DFT (r2SCAN) predicts that Sc4SrO6 (Cmcm, no. 63) has an energy of formation of -3.43 eV per atom.